{"compound": "Zr4Ti4CuAg3", "space_group": "I4mm", "method": "DFT (r2SCAN)", "density of states within about 0.4 eV of the Fermi level [states/eV per atom]": 0.834, "highest zone-centre vibration of the computed cell [cm⁻¹]": 276.1, "energy of mixing from ZrTiAg and ZrTiCu in the P4/nmm structure [meV/atom]": 10.54}
{"compound": "MgIn2ZnSn2", "space_group": "Ibam, no. 72", "method": "PET-MAD-S 1.6 (machine-learned potential)", "volume [Å³/atom]": 24.3}
{"compound": "TaV5C6(010)", "space_group": "C2/m, no. 12", "system": "13.3 Å slab", "method": "DFT (r2SCAN)", "surface energy [J/m2]": 3.16}
{"compound": "Pd2Sn3(0001)", "space_group": "P6_3/mmc, no. 194", "system": "6.5 Å slab", "method": "PET-OMat-S (machine-learned potential)", "surface energy [J/m2]": 0.56}
{"compound": "In2AsSb(100)", "space_group": "P4/nmm, no. 129", "system": "8.5 Å slab", "method": "mBEEF", "remark": "doubtful", "density of states within about 0.2 eV of the Fermi level [states/eV per atom]": 0.351}
{"compound": "Y2HfGa2(100)", "space_group": "P4/mbm, no. 127", "system": "7.3 Å slab", "method": "DFT (r2SCAN)", "density of states within about 0.2 eV of the Fermi level [states/eV per atom]": 0.952}
{"compound": "In3Te(001)", "space_group": "Pnma, no. 62", "system": "9.7 Å slab", "method": "OFR2", "remark": "doubtful", "density of states within about 0.2 eV of the Fermi level [states/eV per atom]": 0.410}
{"compound": "SrGeF6", "space_group": "Fm-3m", "system": "(110) surface, 14.9 Å film", "method": "hybrid DFT (HSE06)", "ionization potential [eV]": 9.51}
{"compound": "CaZn2Al2", "space_group": "I4/mmm, no. 139", "system": "neutral Ca vacancy defect, 25 atoms per supercell, pure elements as reference", "method": "hybrid DFT (HSE06)", "remark": "doubtful: it includes the strain energy of another functional's geometry", "formation energy [eV]": 3.22}
{"compound": "BaSrSnO4", "space_group": "Cmcm, no. 63", "method": "DFT (r2SCAN)", "energy of mixing from Ba2SnO4 and Sr2SnO4 in the I4/mmm structure [meV/atom]": 13.43}
{"compound": "AgCrTe2", "space_group": "R-3m, no. 166", "method": "DFT-PBEsol", "volume [Å³/atom]": 27.2}
{"compound": "tetragonal rutile SnO2", "system": "Ge incorporated on the O sublattice, 25% Ge doping", "method": "DFT (LDA)", "reflectance at 589 nm [%]": 35.23, "extinction coefficient at 589 nm": 1.716, "refractive index at 193 nm": 1.677, "extinction coefficient at 193 nm": 1.204}
{"compound": "L12 Sc3In", "system": "Zn incorporated on the In sublattice, 1-in-8 replacement", "method": "DFT-PBEsol", "density of states within about 0.4 eV of the Fermi level [states/eV per atom]": 1.406}
{"compound": "BaSi2", "space_group": "P6/mmm, no. 191", "system": "Cu incorporated on the Si sublattice, 1-in-24 replacement", "method": "r²SCAN-L", "remark": "doubtful: it includes the strain energy of another functional's geometry", "substitution energy [eV]": -1.01}
{"compound": "IrAu8(110)", "space_group": "I4/mmm, no. 139", "system": "18.2 Å slab", "method": "DFT (LDA)", "density of states within about 0.2 eV of the Fermi level [states/eV per atom]": 0.573}
{"compound": "CdMgHgZnS4", "space_group": "C2, no. 5", "method": "DFT (r2SCAN)", "lattice constant a [Å]": 8.071, "lattice constant b [Å]": 11.43, "lattice constant c [Å]": 5.708, "density [g/cm³]": 4.734, "mean distance to the nearest neighbour [Å]": 2.412, "mean distance from Hg to its 4 nearest neighbours [Å]": 2.563}
{"compound": "Pd4Au3Sn2", "space_group": "C2/m", "system": "(010) surface, 8.3 Å film", "method": "WC", "remark": "doubtful: it includes the strain energy of another functional's geometry", "surface energy [J/m2]": 1.36}
{"compound": "K4Cu2SbBi", "space_group": "Amm2", "method": "DFT-PBEsol", "computed widest gap near the Fermi level [eV]": 0.822, "computed gap between filled and empty levels [eV]": 0.822}
{"compound": "Sr3MgIn2", "system": "slab cut parallel to the (110) plane, thickness ~9 Å, Sn replacing the outermost In atoms", "method": "SOGGA", "density of states within about 0.2 eV of the Fermi level [states/eV per atom]": 0.629}
{"compound": "V6SiC3", "space_group": "P2_1/m, no. 11", "system": "neutral vanadium vacancy defect (site 3 of 6), 40-atom host supercell", "method": "DFT (r2SCAN)", "density of states within about 0.4 eV of the Fermi level [states/eV per atom]": 0.585}
{"compound": "CdHg3Zn4Te8", "space_group": "Pmm2", "system": "neutral Te vacancy (next to 4 Zn), 32-atom cell", "method": "SCAN+rVV10", "computed widest gap near the Fermi level [eV]": 0.778, "computed gap between filled and empty levels [eV]": 0.778}
{"compound": "CdGa2HfO6", "space_group": "P-3m1, no. 164", "method": "MACE-MPA-0 (machine-learned potential)", "elastic constant C44 [GPa]": 64.04, "Poisson's ratio (Hill average)": 0.344, "longitudinal speed of sound in a polycrystal [km/s]": 5.700, "transverse speed of sound in a polycrystal [km/s]": 2.780, "elastic Debye temperature [K]": 405.0}
{"compound": "Pb3S2Te", "space_group": "C2/c, no. 15", "system": "In incorporated on the Pb sublattice (site 1 of 2), 1-in-18 replacement", "method": "BEEF-vdW", "remark": "doubtful", "substitution energy [eV]": 0.42}
{"compound": "Tl2S2Te", "space_group": "Cmc21", "method": "mTASK", "remark": "doubtful", "hole mass (harmonic mean over directions) [m_e]": 0.935}
{"compound": "FePt2", "space_group": "I4/mmm", "system": "(001) surface, 22.6 Å film", "method": "DFT-PBEsol", "density of states within about 0.2 eV of the Fermi level [states/eV per atom]": 0.809, "spin polarisation near the Fermi level [%]": -22.52, "largest spin moment on one atom [μB]": 2.980}
{"compound": "Ti4IrRh", "space_group": "P4/mmm, no. 123", "system": "neutral Rh-on-Ir antisite defect, 24-atom host supercell", "method": "DFT (r2SCAN)", "mean outward shift of the defect site's first shell of neighbours [Å]": -0.003, "largest shift of a host atom [Å]": 0.010}
{"compound": "Pb3Hf2TiO9", "space_group": "P3m1", "system": "V substituting for Hf (site 1 of 2), 1 in 4", "method": "DFT (r2SCAN)", "lattice constant a [Å]": 5.720, "lattice constant c [Å]": 7.037, "mean distance from the doped site to its 6 nearest neighbours [Å]": 2.010, "change in volume per atom [%]": -1.603}
{"compound": "YLu3Si4", "space_group": "Cm, no. 8", "method": "DFT (r2SCAN)", "transverse speed of sound in a polycrystal [km/s]": 3.140, "elastic Debye temperature [K]": 378.4}
{"compound": "RuRhZnSn(110)", "space_group": "F-43m, no. 216", "system": "4.4 Å slab", "method": "hybrid DFT (HSE06)", "work function [eV]": 4.70}
{"compound": "CsRb2IrO4", "space_group": "I-4m2, no. 119", "method": "hybrid DFT (HSE06)", "computed gap between filled and empty levels [eV]": 1.572, "largest spin moment on one atom [μB]": 0.972}
{"compound": "Y4FeGa12", "space_group": "Im-3m, no. 229", "method": "r²SCAN+rVV10", "remark": "doubtful", "density of states within about 0.4 eV of the Fermi level [states/eV per atom]": 0.297, "spin polarisation near the Fermi level [%]": -28.54}
{"compound": "Cu2CdSiTe4", "space_group": "Fmm2, no. 42", "method": "DFT (r2SCAN)", "hole mass (harmonic mean over directions) [m_e]": 0.195}